Calculated properties

Compound & Space group & Case & Method & Ionization potential (IP) [eV] & experiment \\
\hline
rhombohedral LaAlO$_3$ & - & (10-14) slab & r²SCAN+rVV10 & 6.5 & - \\
rhodium niobium oxide (RhNbO$_4$) & I4$_1$md, #109 & (100) slab & r2SCAN & 6.3 & - \\
wurtzite AlAs & - & (10-10) slab & r²SCAN+rVV10 & 5.6 & AlAs (F-43m): ionisation energy = 6 eV \\
silver zinc gallium sulfide (AgZnGaS$_3$) & Cm, #8 & (010) slab & r2SCAN & 6.1 & - \\